First-principles data

orthorhombic CsRbCd3Te4 (Ima2) was studied in r²SCAN+rVV10, where its theoretical density equals 5.31 g/cm^3, its decomposition energy (negative if stable) equals 3 meV per atom and its cohesive energy equals 2.58 eV per atom.

Within HSE06, LaScSi2O4N2 (C2/c) is found to have a net spin moment of 0.0 μB/atom.

Within Boltzmann equation in the hybrid HSE06, rhombohedral ZnTcO3 (R3c) (temperature: 300) (remark: without scattering by spins) is found to have a direction-averaged lattice thermal conductivity κ_lat at 300 K from the HSE06 phonon BTE of 6.12 W/(m K), a lowest directional lattice thermal conductivity at 300 K from the Boltzmann transport equation with HSE06 of 5.59 W/(m K) and a κL,max/κL,min at 300 K (HSE06, BTE) of 1.28.

rhombohedral Ca2Sc3N4 (R-3m) was studied in PBEsol, where its volume per atom equals 14 Å³/atom.